monoclinic C3Co6In2MgRu3 (No. 12) / DFT (r2SCAN) / theoretical band gap: 0.00 eV
orthorhombic CoHfSi2 (No. 63), (001)-oriented surface, film 5.8 angstroms in thickness / HSEsol / theoretical band gap: 0.00 eV
monoclinic HfS2Te2V (No. 10), As-on-Te substitution, substituted fraction x = 1/8 / r2SCAN+D3(BJ) / substitution energy: 1.00 eV
monoclinic KNaO4Zn3 (No. 8), neutral vacancy on the Zn sublattice (site 3 of 3), periodic cell with 27 atoms / DD-r2SCANH / theoretical gap between filled and empty levels: 1.568 eV / net spin moment of the cell: 2 μB / largest spin moment on one atom: 0.835 μB
trigonal Ga7InS4Te4 (No. 156), I-on-Te substitution (site 2 of 4), substituted fraction x = 1/12 / r2SCAN+D3(BJ)-ATM / substitution energy: 0.80 eV
cubic ErTl (No. 221) / DFT (r2SCAN) / density of states within about 0.2 eV of the Fermi level: 3.667 states/eV per atom / mean Fermi velocity: 1.197 10⁵ m/s / spin polarisation near the Fermi level: -82.73 % / largest spin moment on one atom: 2.697 μB
tetragonal In2SbTe (No. 123), neutral vacancy on the Te sublattice, periodic cell with 32 atoms / BEEF-vdW / density of states within about 0.4 eV of the Fermi level: 0.420 states/eV per atom
tetragonal Pt2SrZr (No. 123), (110)-oriented surface, film 4.8 angstroms in thickness / DFT-PBEsol / work function: 2.98 eV
orthorhombic Cl2CrO2Tl (No. 25) / rVV10 / shear modulus (Hill average): 18.50 GPa / Young's modulus (Hill average): 47.94 GPa / largest spin moment on one atom: 2.523 μB / Poisson's ratio (Hill average): 0.295
tetragonal Cu6Pd (No. 123) / DFT-PBEsol / density of states within about 0.4 eV of the Fermi level: 0.315 states/eV per atom
BaAl2O4 (P6322) / DFT (r2SCAN) / theoretical widest gap near the Fermi level: 4.543 eV / theoretical gap between filled and empty levels: 4.543 eV; vs experiment: BaAl2O4 (P63): band gap 5.8 eV (approximate)
WCrB2 (I41md), (110) surface, 4.3 Å film / DFT (r2SCAN) / surface energy: 2.79 J/m2